Simulation summary

According to LDA, indium gallium phosphide (In3Ga2P5) (space group I-4m2) (under uniaxial strain of +2.4% in the [100] direction) has an effective mass of electrons of 0.07 m_e.
At the revPBE level, zinc aluminum oxide (Zn2Al2O5) (space group P6_3/mmc) shows an effective mass of electrons of 0.30 m_e.
According to WC, wurtzite BP (space group P6_3mc) has an effective mass of electrons of 0.35 m_e. In experiments on BP (zincblende, F-43m), the electron mass is 0.67 m_e (300 K).
At the PBEsol level, GeTiO4 (space group P6_3) (lattice parameters set to GeSiO4 values) (remark: doubtful) shows an effective mass of electrons of 9.18 m_e.
According to PBE, GaAl3PAs3 (space group R3m) ((0001)-plane biaxial strain: -2%) has an effective mass of electrons of 0.33 m_e.
At the PBE level, strontium titanium tin oxide (Sr2TiSnO6) (space group P4/m) (lattice parameters set to Sr2HfSnO6 values) shows an effective mass of electrons of 0.41 m_e.
At the PBE level, SiO2 (space group Imma) (+1.6% biaxial strain in the (100) plane) shows an effective mass of electrons of 0.60 m_e. In experiments on SiO2 (amorphous), the electron mass is 0.5 m_e (film, tunnelling effective mass, thermally grown thin oxide, Fowler-Nordheim tunnelling).
According to LDA, Ge7C5 (space group R3) has an effective mass of electrons of 0.33 m_e.
At the r²SCAN level, aluminum indium oxide (AlInO3) (space group R-3c) (lattice parameters set to ScInO3 values) shows an effective mass of electrons of 0.21 m_e.
At the r2SCAN+D3(BJ) level, Cu2ZnSnS3Se (space group C2) shows an effective mass of electrons of 0.09 m_e.
According to PBEsol, aluminum zirconium oxide (Al2ZrO5) (space group Cmcm) ((001)-plane biaxial strain: +1%) (remark: doubtful) has an effective mass of electrons of 1.46 m_e.
According to PBE, magnesium mercury telluride (MgHgTe2) (space group P3m1) (remark: doubtful: the gap is so narrow that the bands may be inverted) has an effective mass of electrons of 0.04 m_e.
According to PBEsol, tantalum niobium sulfide (TaNbS5) (space group Pmm2) (remark: doubtful: it relaxed to a cell whose proportions differ from the given one's by over 8%) has an effective mass of electrons of 0.75 m_e.
At the LAK level, chromium fluoride (CrF2) (space group P2_1/c) (uniaxially strained by +2.25% along [100], zero transverse strain) shows an effective mass of electrons of 2.55 m_e.
At the rSCAN level, HfSnSi2O8 (space group I-4m2) shows an effective mass of electrons of 0.45 m_e.
According to r²SCAN, GeSi2O6 (space group C2) (-0.5% biaxial strain in the (001) plane) has an effective mass of electrons of 0.52 m_e.
At the PBE level, orthorhombic YCrO3 (+2% biaxial strain in (100), no Poisson relaxation) (remark: not the ground state; doubtful) shows an effective mass of electrons of 2.21 m_e.
According to PBEsol, Zn5S4Se (space group Imm2) has an effective mass of electrons of 0.15 m_e.
At the PBEsol level, lead zirconium oxide (PbZrO3) (space group Cmcm) shows an effective mass of electrons of 0.30 m_e.
According to PBEsol, Fe2GeS2Se (space group Pc) (uniaxially strained by -2.4% along [001], zero transverse strain) (remark: doubtful: the result may have an error that comes from the set-up or the analysis) has an effective mass of electrons of 1.34 m_e.
At the PBEsol level, gallium aluminum nitride (Ga2AlN3) (space group P3m1) shows an effective mass of electrons of 0.22 m_e.
According to GFN1-xTB (tight binding), silver copper iodide (Ag3CuI4) (space group P-43m) ((110)-plane biaxial strain: +1.6%) has an effective mass of electrons of 0.31 m_e.
According to LDA, PbCd4SeTe4 (space group R3m) has an effective mass of electrons of 0.17 m_e.
At the LDA level, barium hafnium zirconium oxide (Ba2HfZrO6) (space group P4/mmm) (at 6 GPa) shows an effective mass of electrons of 0.46 m_e.
According to rVV10, Sn2Ge2SSe3 (space group Pm) (+3% biaxial strain in (001), no Poisson relaxation) (remark: doubtful) has an effective mass of electrons of 0.41 m_e.
At the RPBE level, SnC2O6 (space group C222) shows an effective mass of electrons of 0.60 m_e.
According to PBE, Pb2BiTaO6 (space group I4/m) has an effective mass of electrons of 0.38 m_e.
According to PBEsol, lead hafnium titanium oxide (Pb2HfTiO6) (space group P4mm) ((110)-plane biaxial strain: +1.6%) (remark: doubtful) has an effective mass of electrons of 0.96 m_e.
According to WC, Sr2MgB2O6 (space group C2/m) (+1.5% biaxial strain in the (010) plane) has an effective mass of electrons of 0.45 m_e.
At the PBE level, Ge3Si3N8 (space group R-3m) ((0001)-plane biaxial strain: +1.5%) shows an effective mass of electrons of 0.33 m_e.
According to PBEsol+SOC, fluorite CdF2 has an effective mass of electrons of 0.36 m_e. In the lab, CdF2 (Fm-3m) shows an electron mass of 0.4 m_e.
At the revPBE+D3(BJ)-ATM level, ScAsO4 (space group I-4) shows an effective mass of electrons of 1.60 m_e.